First-principles data

Calculations on the (100) surface of TiW2 in C2/m (3.9 Å film) with GGA-PBE yield a vacuum work function of 3.87 eV.
Calculations on orthorhombic K<sub>2</sub>NaAlAs<sub>2</sub> in Ibam with HSE06@PBE yield a theoretical minimum direct energy gap of 1.886 eV.
With GGA-PBEsol, we obtain for a neutral Ni vacancy (site 2 of 3) in PtNiSi2 in Pm (24-atom cell, from the pure elements) an E<sub>form</sub> of 1.81 eV.
Calculations on trigonal Sc<sub>5</sub>AlN<sub>6</sub> in P31m with r2SCAN meta-GGA yield a theoretical minimum direct energy gap of 1.020 eV.
Calculations on the (11-20) face of trigonal Ag<sub>2</sub>LiCl<sub>2</sub>Br in P3m1 (film thickness 7.7 Å) with HSE06 hybrid DFT yield an electron affinity χ of 3.67 eV.
With PBE+D3, we obtain for substitutional N on the O site (N<sub>O</sub>) (5-fold site) in monoclinic Na<sub>3</sub>SbO<sub>4</sub> in P2/c (12.5% N substitution) a total spin magnetic moment of the cell of 1 Bohr magnetons and a largest local spin magnetic moment μ<sub>spin</sub> of 0.643 Bohr magnetons.
With SevenNet-l3i5+D3(BJ) (machine-learned potential), we obtain for Bi4Sn3GeO14 in R-3m an elastic-constant Debye temperature T<sub>D</sub> of 399.5 K.
Calculations on substitutional Sc on the Zr site (Sc<sub>Zr</sub>) in PbFCl-type ZrOS (1 in every 8 substituted) with PET-MAD-S 1.6 (machine-learned potential) yield an energy of substitution of 0.64 eV.